Sn2Ir2La5 [Cmce]
functional: DFT-r2SCAN
energy of formation: -0.8 eV/atom

V2Ta4C3S3 [C2/c]
functional: DFT-r2SCAN
energy of formation: -0.9 eV/atom

AlFeMoLi [F-43m]
functional: DFT-r2SCAN
energy of formation: 0.0 eV/atom

Ni2MgYGe2 [P-3m1]
functional: DFT-r2SCAN
energy of formation: -0.6 eV/atom

ZrHfON2 [I4mm]
functional: DFT-r2SCAN
energy of formation: -2.4 eV/atom

Sn3AuSr [I4mm]
functional: DFT-r2SCAN
energy of formation: -0.4 eV/atom

Ga2Sc2Y2O [I4/mmm]
functional: DFT-r2SCAN
energy of formation: -1.5 eV/atom

Al3Ga2Zn2 [C2/m]
functional: DFT-r2SCAN
energy of formation: 0.1 eV/atom

Ti8Co2PdSb4 [I-42m]
functional: DFT-r2SCAN
energy of formation: -0.5 eV/atom

Zn5Au4Cu [P4/mmm]
functional: DFT-r2SCAN
energy of formation: -0.2 eV/atom

InHfMg [P63/mmc]
functional: DFT-r2SCAN
energy of formation: -0.2 eV/atom

Pt9CrMg2 [P4/mmm]
functional: DFT-r2SCAN
energy of formation: -0.5 eV/atom

Ni7Ge [Fm-3m]
functional: DFT-r2SCAN
energy of formation: -0.1 eV/atom

Np3AgLi2S8 [R3m]
functional: DFT-r2SCAN
energy of formation: -1.5 eV/atom

GaCd2Pt3 [R-3m]
functional: DFT-r2SCAN
energy of formation: -0.5 eV/atom

In2RuMgBa [P4/mmm]
functional: DFT-r2SCAN
energy of formation: -0.3 eV/atom

Ba4Cu6F19 [I23]
functional: DFT-r2SCAN
energy of formation: -2.8 eV/atom

AlIn2NaF6 [Fm-3m]
functional: DFT-r2SCAN
energy of formation: -2.9 eV/atom

P11H3 [Cm]
functional: r²SCAN+rVV10
energy of formation: 0.0 eV/atom

ordered Sc3In0.5Al1.5 [P21/m]
functional: DFT-r2SCAN
energy of formation: -0.4 eV/atom

CrNaPo2 [P-3m1]
functional: r²SCAN+rVV10
energy of formation: -0.5 eV/atom

TaNbCAs [P63mc]
functional: DFT-r2SCAN
energy of formation: -0.7 eV/atom

Cu4Y2P5 [I4/mmm]
functional: DFT-r2SCAN
energy of formation: -0.7 eV/atom

CuBa2AsP [Cmc21]
functional: r²SCAN+rVV10
energy of formation: -0.9 eV/atom